Compound & Symmetry & Case & Method & Remark & Result \\
\hline
TiHf$_2$GeO$_8$ & P2 & +1.5% uniaxial deformation along [001], cell otherwise fixed & r2SCAN meta-GGA & - & avg. NN distance r$_{NN}$ 1.934 Å; minimum first-shell distance around Hf 2.039 Å; longest center-to-vertex distance in the Hf coordination polyhedron 2.117 Å \\
Co$_2$ZnGe & Fm$\bar{3}$m & at the lattice parameters of FeCo$_2$Ge & DFT (PBEsol) & doubtful & avg. NN distance r$_{NN}$ 2.446 Å; average of the 8 shortest interatomic distances from the Zn site 2.446 Å \\